## glassy Ga₂O₃, Ga atom (bonded to 4 O; 3.43 Å from the defect) (the lower in coupling of 2 such) at an O vacancy with one H 2.4 Å away (charge -1; as H on metal; the missing O was bonded to 4 Ga; the metals nearest to the vacant site are Ga at 1.2 Å, Ga at 1.5 Å, Ga at 3.2 Å, Ga at 3.4 Å and Ga at 3.4 Å)
r²SCAN results
remark: such values missed their lab check; a learned potential made the glass; metals trap two of the electrons
NQCC C_Q for Ga-71: -25.6 MHz
quadrupolar asymmetry: 0.51

## amorphous In-Ga oxide (In:Ga = 3:1), O atom (neighbours In at 2.12 Å (which has 5 O), In at 2.21 Å (5 O), In at 2.21 Å (6 O), In at 2.23 Å (6 O); 2.67 Å from the defect) at an O vacancy (charge 0; the missing O was bonded to 4 In; nearest metals In at 1.8 Å, In at 2.0 Å, In at 2.4 Å, In at 2.6 Å and In at 3.3 Å), 1 eV broadening, energy scale calibrated to ZnO's measured peak
LAK with a full core hole on r²SCAN geometries results
remark: not checked against measurements; a learned potential made the glass; it may ionize in a larger cell
oxygen K-edge photoabsorption cross section at peak 1 of 2: 1.07 Mb
σ_abs at O K-edge peak 2 of 2: 0.83 Mb

## gas-phase dissociation MgCp(tBu) → MgCp + tBu
r²SCAN-D4//ωB97X-D3(BJ) results
remark: not checked against measurements
0 K bond dissociation energy: 1.75 eV

## wurtzite GaN, Fᵢ-Si_Ga complex, charge 0, Cs symmetry, local vibrational mode: the 2nd highest of 10 found about its light atoms
HSE06 at r²SCAN's lattice results
remark: further local modes may be missing
ω_harm: 791 cm⁻¹

## 4H-SiC [P63mc], B on Si's site next to Ge on Si's site, 4H polytype, charge 0, spin 1/2, on the hexagonal site of Si and the hexagonal site of Si, about C1 symmetry, nucleus: B with 3 C at 1.64 to 1.67 Å, part of the defect, 2.42 Å from the atom with the most spin
HSE06 results
remark: in a test radical the isotropic part was over 25% off the all-electron value
isotropic component of the boron-11 hyperfine interaction: -2.37 MHz
¹¹B anisotropic hyperfine constant b (A∥ = a + 2b): 1.93 MHz

## Au [Fm3̄m, cubic], isolated 0.71 nm thick (111) slab, thickness: 3 atomic layers, adsorbate: O (ordered, top side only), coverage: 6.8 atoms/nm²
r²SCAN results
remark: partly reconstructed from the ideal cut; the adsorbed layer is unstable against desorbing as molecules
relaxed interlayer distance between layers 1 and 2 from the top: 2.665 angstrom
relaxed interlayer distance between layers 2 and 3 from the top: 2.430 angstrom

## RhCl(CO)₂ adsorbed on O-precovered Rh(211) with 7.5 O atoms per nm², surface cell area 1.07 nm²
r²SCAN+rVV10//rev-vdW-DF2 results
remark: the same calculation in rev-vdW-DF2 missed its lab check on clean surfaces; the layer rearranges into a higher form than its reference, and a lower one may exist; an adsorbed state may be short-lived; it may split as it lands; the slab's lower magnetic state isn't used
change in adsorption energy relative to the clean surface (positive = weaker binding): 1.63 eV

## association complex formed by GaH(CH₃)₂ and AlH₃ in the gas phase before they exchange ligands to yield GaH₂(CH₃) and AlH₂(CH₃), total electron spin 0
r²SCAN-D4//ωB97X-D3(BJ) results
remark: not checked against measurements
298 K enthalpy referenced to the isolated reactants: -138.4 kJ mol⁻¹

## (101)-oriented alpha-cristobalite SiO₂ with 4.9 Q3 Si-OH surface sites per nm², band of the skeletal bend at O bonded to C and Ru (mixed with the skeletal bend at Ru bonded to four O; one mode per cell) at the reacting site after the step O-Ru(C5H5)* + HCOOH → O-Ru(O2CH)* + CpH (earlier: RuCp2 binds at O-H and loses Cp as CpH), cell area 1.6 nm²
r²SCAN+rVV10 results
remark: the product may have lower forms
fraction of the band's vibrational character from the assigned motion: 59 %

## Si(100)-(2×1) passivated with one Cl per dimer atom (two per dimer), etch step (*Si)2(*SiCl)SiCl + Cl(g) → (*Si)(*SiCl)SiCl2 + *Si• (Cl• breaking the Si-Si back bond; biaxially strained by +2%), 1.23 nm² surface cell
r²SCAN+rVV10 results
remark: the saddle may be that of another motion
change in zero-point energy from the adsorbed state to the transition state: 0.00 eV

## elementary step CH₃COH* + * → CH₃CO* + H* on Pt(111)
rev-vdW-DF2 results
remark: not checked against measurements
ΔrE for separately adsorbed species: -0.11 eV

## reaction MoH2Cp2* → MoH2(cyclo[CCHCHCHCH])(Cp)* + H* on Mo(321) precovered with 10.8 O per nm², surface cell area 1.67 nm²
optB88-vdW//rev-vdW-DF2 results
remark: the same calculation in rev-vdW-DF2 missed its lab check on clean surfaces' barriers; an adsorbate's ring lies on the surface, and has nearly left its metal; an adsorbed state may be short-lived; it may split as it lands; the barrier may be too low, as DFT didn't follow the whole path; the path may rise further; only an estimate, as no saddle converged
intrinsic activation energy of the surface step, from the adsorbed reactant: 0.33 eV